Calculated properties

According to transition-state theory on r²SCAN+rVV10, MoOCl4 adsorbed on non-crystalline HfO2 with 6.7 surface OH groups per square nanometer (1.19 nm² of surface per supercell) (remark: not checked against measurements; includes a rearrangement of the surface; one patch of a glass that a learned potential made) has a Arrhenius activation energy of molecular desorption (250 °C) of 2.07 eV, a log10 of the prefactor of molecular desorption in s⁻¹ (250 °C) of 17.8, a log10 of the rate constant of molecular desorption in s⁻¹ (150 °C) of -6.9, a log10 of the rate constant of molecular desorption in s⁻¹ (250 °C) of -2.2, a log10 of the rate constant of molecular desorption in s⁻¹ (350 °C) of 1.0 and a log10 of the rate constant of molecular desorption in s⁻¹ (450 °C) of 3.3.
At the transition-state theory on r²SCAN+rVV10 level, HfCl4 adsorbed on a full inhibitor layer of aniline (bound by aniline → C6H6N* + ½ H2; 2.4 per nm²), less one molecule per cell, on bare Ta(110) surface (1.23 nm² of surface per supercell) (remark: not checked against measurements; with estimated vibrations) shows a Arrhenius activation energy of molecular desorption (250 °C) of 3.44 eV, a log10 of the prefactor of molecular desorption in s⁻¹ (250 °C) of 17.9, a log10 of the rate constant of molecular desorption in s⁻¹ (150 °C) of -23.1, a log10 of the rate constant of molecular desorption in s⁻¹ (250 °C) of -15.2 and a log10 of the rate constant of molecular desorption in s⁻¹ (350 °C) of -9.9.
According to transition-state theory on optB88-vdW//r²SCAN+rVV10, tricarbonyl(trimethylenemethane)ruthenium adsorbed on a full inhibitor layer of phenol (bound by phenol → C6H5O* + ½ H2; 2.5 per nm²) on bare Ru(0001) (1.57 nm² cell) (remark: not checked against measurements; with estimated vibrations) has a Arrhenius activation energy of molecular desorption (250 °C) of 0.59 eV, a log10 of the rate constant of molecular desorption in s⁻¹ (150 °C) of 10.5, a log10 of the rate constant of molecular desorption in s⁻¹ (250 °C) of 11.9 and a log10 of the rate constant of molecular desorption in s⁻¹ (350 °C) of 12.8.
At the transition-state theory on HSE06-D3(BJ)//r²SCAN+rVV10 level, bis(cyclopentadienyl)nickel adsorbed on amorphous SiO2 with 4.1 OH per nm² (1.45 nm² cell) (remark: not checked against measurements; one patch of a glass that a learned potential made; the slab has a lower form) shows a Arrhenius activation energy of molecular desorption (250 °C) of 0.82 eV, a log10 of the rate constant of molecular desorption in s⁻¹ (150 °C) of 6.5, a log10 of the rate constant of molecular desorption in s⁻¹ (250 °C) of 8.4, a log10 of the rate constant of molecular desorption in s⁻¹ (350 °C) of 9.7 and a log10 of the rate constant of molecular desorption in s⁻¹ (450 °C) of 10.5.